Calculated properties

We ran HSE06 hybrid DFT on migration of the Au interstitial in germanium (path: the lowest for long-range travel, charge +1) (remark: an unconfirmed saddle; the same calculation in r2SCAN missed its lab check) and found that its isotropic part of the saddle-point elastic dipole tensor relative to the orientation-averaged ground state (positive for expansion) is -1.2 eV.